Computed values

| Formula | Symmetry | Functional | Result |
|---|---|---|---|
| orthorhombic Sr2RhAuIn4 | Amm2 | DFT (r2SCAN) | width of the hyperbolic region 0.00 eV; ⟨ε_2^inter⟩ (800–2500 nm) 31 |
| monoclinic BiIn2AlS6 | C2/c | r²SCAN+rVV10 | EFG tensor eigenvalue V_zz for Bi 9.38 ×10²¹ V/m²; Bi-site field-gradient asymmetry parameter 0.86; magnitude of the Bi quadrupole coupling constant 95.7 MHz; highest ν_NQR(Bi) 14.9 MHz; EFG tensor eigenvalue V_zz for In -10.8 ×10²¹ V/m²; In-site field-gradient asymmetry parameter 0.61 |
| K3HoOs2O9 | P-3m1 | DFT (r2SCAN) | μ_net without 4f moments 0.00 μB per formula unit |
| tetragonal Y2RhIn8 | P4/mmm | DFT (r2SCAN) | average Y Bader charge 1.47 e; average Rh Bader charge -0.99 e; average In Bader charge -0.24 e |
| Pt3Al5Si | C2/c | DFT (r2SCAN) | EFG tensor eigenvalue V_zz for Si 0.69 ×10²¹ V/m²; Si-site field-gradient asymmetry parameter 0.19 |
| tetragonal Cu2NiPS4 | I-4 | DFT (r2SCAN) | bulk modulus K 88 GPa |
| orthorhombic Ba2MnPuSe5 | Cmc21 | r²SCAN+rVV10 | net magnetic moment μ 1.00 Bohr magnetons per atom |
| Sr2PtSn3 | Fmmm | DFT (r2SCAN) | enthalpy of formation -0.75 eV/atom |